Simulation summary

Task: estimate the rev-vdW-DF2 result for the reaction Ru(C2H5)Cp(CO)2* + H* → Ru(C2H5)(CO)2* + CpH* on Ru(0001) precovered with 7.5 H per nm² (cell cross-section 1.59 nm^2) (remark: a lower path, on which other bonds change too, may exist; DFT didn't follow the whole path).
Answer: ruthenium-carbon distance in the activated complex (bond being broken) 2.26 angstrom, C···H distance in the TS geometry (bond making) 2.21 angstrom, ν_imag of the transition state (magnitude, slab frozen) 94 cm^-1, net charge on the adsorbate at the saddle point (Bader partitioning) -1.25 e and ΔZPE‡ (forward) -0.13 eV